First-principles data

[MS0] Sn3SiC [Ima2], at 2 GPa: calculated VBM–CBM gap = 0.00 eV
[SCAN] InAl3BN5 [Cm] (remark: doubtful: it includes the strain energy of another functional's geometry): enthalpy of formation = -1.09 eV/atom
[AM05] LiAl2B6 [P6/mmm]: enthalpy of formation = -0.13 eV/atom
[DFT (r2SCAN)] Zr3Hf5Si8 [Pm], on the lattice of Zr3Ti5Si8: mean nearest-neighbour (NN) spacing = 2.520 Å, avg. NN distance at the Hf site (7 neighbors) = 2.686 Å
[hybrid DFT (HSE06)] Rb3KCu2As2 [Pm], on the lattice of Rb3KCu2P2: m_e* = 0.34 m0
[PBEsol+DMFT] Ni2AuAgSn4 [P2/m]: largest paramagnetic-state d-shell local moment at long times = 0.065 Bohr magnetons, largest instantaneous d-electron local moment = 0.960 Bohr magnetons, quasiparticle mass enhancement 1/Z = 1.113
[DFT-PBEsol] AgBiSiSe4 [P1]: enthalpy of formation = -0.25 eV/atom
[TASK] In2Sb4O8BrCl [I4/mmm]: m_e* = 0.30 m0
[PET-OMAD-S (machine-learned potential)] Pt5ZnP [P4/mmm]: atomic volume = 14.8 Å3/atom
[HSE12] Nb4WCr3N4 [Amm2]: calculated VBM–CBM gap = 0.00 eV
[AM05] TlZn2I5 [C2], on the lattice of CsZn2I5 (remark: doubtful): m_e* = 0.98 m0
[DFT-PBEsol] Sc4MoIr3 [I4/mmm]: bulk modulus = 161 GPa
[DFT (r2SCAN)] MgY2SiN4 [I-42m]: elastic stiffness c13 = 118.4 GPa, elastic stiffness c33 = 129.1 GPa, elastic stiffness c44 = 47.44 GPa, Poisson's ratio (Voigt–Reuss–Hill average) = 0.372, longitudinal sound velocity v_l (polycrystalline) = 6.508 km s⁻¹, polycrystalline transverse sound velocity = 2.936 km s⁻¹
[DFT-PBEsol] La6Co2Pd [P-31m], P-31m order with 33% unlike pairs: atomic volume = 29.9 Å3/atom
[DFT (r2SCAN)] MnRu5Ga4 [P4/mmm]: lowest Γ-point phonon frequency excluding acoustic modes (imaginary reported as negative) = 74.28 cm-1
[OFR2] Zr3TaCr8 [R3m]: electronic density of states near the Fermi level (within about 0.4 eV) = 0.729 states/eV per atom